| Crystal | Case | Functional | Remark | Result |
|---|---|---|---|---|
| antipolar orthorhombic (Pbca) ZrO2 with La on 12.5% of the cation sites and compensating vacancies on 3.12% of the O sites, with the dopants filling adjacent cation planes in turn, normal to the polar phase's c axis | no external stress, supercell composition Zr₂₈La₄O₆₂ | r2SCAN+rVV10 | the antipolar phase is strongly distorted | Bader charge of La (average) 2.15 e; Bader charge of Zr (average) 2.68 e; Bader charge of O (average) -1.35 e |
| P21/c-phase Hf₀.₅Zr₀.₅O₂ with 3.12% of cation sites La, 3.12% of cation sites Ga and 1.56% of O sites vacant to compensate charge | relaxed lattice parameters and positions (zero stress), one Hf₁₅Zr₁₅LaGaO₆₃ SQS, no configurational averaging | r2SCAN+rVV10 | - | Bader charge of La (average) 2.13 e; Bader charge of Hf (average) 2.72 e; Bader charge of Zr (average) 2.68 e; Bader charge of Ga (average) 2.02 e; Bader charge of O (average) -1.35 e |
| La/F co-doped ZrO₂ (antipolar o-phase, Pbca, 3.12% La on cation sites, 1.56% F on anion sites) | relaxed lattice parameters and positions (zero stress), one Zr₃₁LaO₆₃F SQS, no configurational averaging | r2SCAN+rVV10 | - | Bader charge of La (average) 2.16 e; Bader charge of Zr (average) 2.69 e; Bader charge of O (average) -1.34 e; Bader charge of F (average) -0.81 e |
| P21/c-phase Hf₀.₅Zr₀.₅O₂ with 6.25% of cation sites La, 3.12% of cation sites Ge and 1.56% of O sites vacant to compensate charge | relaxed lattice parameters and positions (zero stress), one Zr₁₅Hf₁₄La₂GeO₆₃ SQS, no configurational averaging | r2SCAN+rVV10 | - | Bader charge of La (average) 2.14 e; Bader charge of Hf (average) 2.72 e; Bader charge of Zr (average) 2.68 e; Bader charge of Ge (average) 2.52 e; Bader charge of O (average) -1.35 e |
| polar orthorhombic HfO₂ (space group 29) with cation-site La at 6.25% and compensating O vacancies on 1.56% of the O sublattice | (001) film, in-plane biaxial strain -2%, a single quasi-random Hf₃₀La₂O₆₃ configuration | r2SCAN+rVV10 | - | Bader charge of La (average) 2.13 e; Bader charge of Hf (average) 2.72 e; Bader charge of O (average) -1.36 e |
| P21/c-phase Hf₀.₅Zr₀.₅O₂ with 12.5% of cation sites La, 6.25% of cation sites Ge and 3.12% of O sites vacant to compensate charge | relaxed lattice parameters and positions (zero stress), one Hf₁₃Zr₁₃La₄Ge₂O₆₂ SQS, no configurational averaging | r2SCAN+rVV10 | - | Bader charge of La (average) 2.15 e; Bader charge of Hf (average) 2.71 e; Bader charge of Zr (average) 2.67 e; Bader charge of Ge (average) 2.49 e; Bader charge of O (average) -1.35 e |
| lanthanum-doped HfO₂, antipolar orthorhombic phase (Pbca), 12.5% of cation sites doped, 3.12% of oxygen sites vacant as compensation | relaxed lattice parameters and positions (zero stress), one Hf₂₈La₄O₆₂ SQS, no configurational averaging | r2SCAN+rVV10 | - | Bader charge of La (average) 2.15 e; Bader charge of Hf (average) 2.72 e; Bader charge of O (average) -1.36 e |
| P21/c-phase Hf₀.₅Zr₀.₅O₂ with 12.5% of cation sites La, 6.25% of cation sites Ti and 3.12% of O sites vacant to compensate charge | relaxed lattice parameters and positions (zero stress), one Hf₁₃Zr₁₃La₄Ti₂O₆₂ SQS, no configurational averaging | r2SCAN+rVV10 | - | Bader charge of La (average) 2.15 e; Bader charge of Hf (average) 2.71 e; Bader charge of Zr (average) 2.67 e; Bader charge of Ti (average) 2.33 e; Bader charge of O (average) -1.34 e |
| La/F co-doped Hf₀.₅Zr₀.₅O₂ (antipolar o-phase, Pbca, 6.25% La on cation sites, 3.12% F on anion sites) | relaxed lattice parameters and positions (zero stress), one Hf₁₅Zr₁₅La₂O₆₂F₂ SQS, no configurational averaging | r2SCAN+rVV10 | - | Bader charge of La (average) 2.16 e; Bader charge of Hf (average) 2.73 e; Bader charge of Zr (average) 2.69 e; Bader charge of O (average) -1.35 e; Bader charge of F (average) -0.81 e |
| HfO₂ in the polar orthorhombic Pca2_1 structure with La replacing 12.5% and Ge replacing 6.25% of the cations, charge-balanced by vacancies on 3.12% of the O sites | relaxed lattice parameters and positions (zero stress), one Hf₂₆La₄Ge₂O₆₂ SQS, no configurational averaging | r2SCAN+rVV10 | the polar phase is strongly distorted | Bader charge of La (average) 2.15 e; Bader charge of Hf (average) 2.72 e; Bader charge of Ge (average) 2.50 e; Bader charge of O (average) -1.36 e |
| polar orthorhombic HfO₂ (space group 29) with cation-site La at 18.8% and compensating O vacancies on 4.69% of the O sublattice | relaxed lattice parameters and positions (zero stress), one Hf₂₆La₆O₆₁ SQS, no configurational averaging | r2SCAN+rVV10 | the polar phase is strongly distorted | Bader charge of La (average) 2.14 e; Bader charge of Hf (average) 2.71 e; Bader charge of O (average) -1.37 e |
| P21/c monoclinic phase of HfO₂ with La dopants on 12.5% of cation sites and W co-dopants on 6.25% | relaxed lattice parameters and positions (zero stress), one Hf₂₆La₄W₂O₆₄ SQS, no configurational averaging | r2SCAN+rVV10 | the monoclinic phase is strongly distorted | Bader charge of La (average) 2.16 e; Bader charge of Hf (average) 2.72 e; Bader charge of W (average) 3.16 e; Bader charge of O (average) -1.34 e |
| La-doped tetragonal (P42/nmc) ZrO₂ with La on 6.25% of cation sites and compensating vacancies on 1.56% of O sites | epitaxially strained to the (111) plane of the polar phase at 0% biaxial strain, in its own lowest-energy orientation, single Zr₃₀La₂O₆₃ SQS | r2SCAN+rVV10 | - | Bader charge of La (average) 2.15 e; Bader charge of Zr (average) 2.69 e; Bader charge of O (average) -1.35 e |
| antipolar Pbca-Hf₀.₅Zr₀.₅O₂ with 12.5% of the host cations replaced by lanthanum and 12.5% by niobium | relaxed lattice parameters and positions (zero stress), one Hf₁₂Zr₁₂La₄Nb₄O₆₄ SQS, no configurational averaging | r2SCAN+rVV10 | - | Bader charge of La (average) 2.14 e; Bader charge of Hf (average) 2.73 e; Bader charge of Zr (average) 2.69 e; Bader charge of Nb (average) 2.86 e; Bader charge of O (average) -1.33 e |
| P21/c monoclinic phase of ZrO₂ with La dopants at 6.25% of cation sites and charge-neutralizing O vacancies at 1.56% of sites | relaxed lattice parameters and positions (zero stress), one Zr₃₀La₂O₆₃ SQS, no configurational averaging | r2SCAN+rVV10 | - | Bader charge of La (average) 2.14 e; Bader charge of Zr (average) 2.68 e; Bader charge of O (average) -1.34 e |
| cation-codoped polar orthorhombic Hf₀.₅Zr₀.₅O₂ containing La (6.25% of cation sites) and P (6.25% of cation sites) | relaxed lattice parameters and positions (zero stress), one Hf₁₄Zr₁₄La₂P₂O₆₄ SQS, no configurational averaging | r2SCAN+rVV10 | the polar phase is strongly distorted; a more distorted form of the stress-free polar phase is lower | Bader charge of La (average) 2.16 e; Bader charge of Hf (average) 2.72 e; Bader charge of Zr (average) 2.69 e; Bader charge of P (average) 3.81 e; Bader charge of O (average) -1.37 e |